Q: What does r2SCAN with semicore states give for an O atom (bonded to 2 In and 1 Zn at 1.87 to 2.14 Å) in amorphous mixed oxide of indium, gallium and zinc in the atomic proportions 4:2:3 (defect-free quenched configuration #3) (remark: such values missed their lab check; a learned potential made the glass)?
A: The ¹⁷O QCC (C_Q) is 5.54 MHz.

Task: estimate the rev-vdW-DF2//r2SCAN+rVV10 result for HfI4 adsorbed on a full inhibitor layer of ethanol (bound by EtOH → C2H5O* + ½ H2; 5.7 per nm²), less one molecule per cell, on bare Ru(0001) (1.57 nm² cell) (remark: not checked against measurements; it binds more strongly between the inhibitors).
Answer: molecular E_ads, negative for exothermic adsorption -0.42 eV

Task: estimate the PBEsol result for B1 MgO with 4 substitutional Be on the Mg sublattice per 16-formula-unit supercell (one quasi-random cell, (001) film clamped to the lattice of NbN, space group P1, pseudocubic axes a ≤ b) (remark: the same calculation in r2SCAN+rVV10 missed its lab check; the rock-salt cell is far from its ideal form; r2SCAN+rVV10 missed a lab check of how strain shifts anatase's soft mode).
Answer: ω_soft (E ∥ a) 169 cm-1, soft-mode frequency ωs in the b direction 114 cm-1, soft-mode frequency ωs in the c direction 566 cm-1, soft-mode fraction of the ionic dielectric tensor component ε_ion,aa 0.09, soft-mode share of the b-axis lattice permittivity 0.15 and fractional soft-mode contribution to ε_ion along c 0.10

Task: estimate the r2SCAN-D4/SMD//B3LYP-D4 result for the aqueous oxidation of the Si-Ge bond of Si(GeH3)F2-GeH3 (a cluster model of SiGe) by HO2⁻ (3 further explicit waters, etchant at 1 mol/L, multistep oxidation) (remark: this method missed its lab check; the change with temperature is unreliable; another path, with a much lower barrier, may be taken instead; ωB97M-V's barriers for Ge and SiGe are far above those from measured etch rates).
Answer: common logarithm of the transition-state theory (TST) rate per bond per second in 1 molar etchant at 80 °C 8.1

Task: estimate the rev-vdW-DF2 with HSE06 band edges result for a Na_C center in zinc blende SiC (each chemical potential set to the energy per atom of the pure element) (remark: not converged with the cell's size; not checked against measurements).
Answer: defect formation energy E^f for a mid-gap Fermi level 7.74 eV and thermodynamically stable charge state at EF = E_VBM + Eg/2 2 e

Task: estimate the rev-vdW-DF2 result for Cl atom transfer from adsorbed Al(CH3)Cl2 to the Al-terminated Al3Ta(110) surface, leaving Al(CH3)Cl* (remark: this method missed its lab check).
Answer: barrier height from the adsorbed reactant to the transition state 0.51 eV and TS energy vs. gas-phase reactant -1.50 eV

Task: estimate the scalar-relativistic r2SCAN result for an isolated system of one neutral cobalt atom and one neutral cadmium atom (energetically lowest electronic state obtained).
Answer: gap from the lowest to the next electron configuration found with the atoms 1.3 Å apart 0.36 eV, gap from the lowest to the next electron configuration found with the atoms 1.4 Å apart 0.19 eV, gap from the lowest to the next electron configuration found with the atoms 1.5 Å apart 0.13 eV, gap from the lowest to the next electron configuration found with the atoms 1.6 Å apart 0.35 eV, gap from the lowest to the next electron configuration found with the atoms 1.8 Å apart 0.29 eV and gap from the lowest to the next electron configuration found with the atoms 2 Å apart 0.22 eV

Task: estimate the harmonic transition-state theory on RPBE//rev-vdW-DF2 result for the bond-breaking step that turns adsorbed AlH(CH3)2Cl into adsorbed AlH(CH3)2 plus chlorine adatom on Al/Sc-terminated Al3Sc(111) (remark: no saddle, as the path falls straight to the products).
Answer: log10 k_fwd (s⁻¹) at 200 °C 8.9, log10 k_fwd (s⁻¹) at 300 °C 9.4, log10 k_fwd (s⁻¹) at 400 °C 9.8 and log10 kb (s⁻¹ per site, unit coverages) at 300 °C 9.2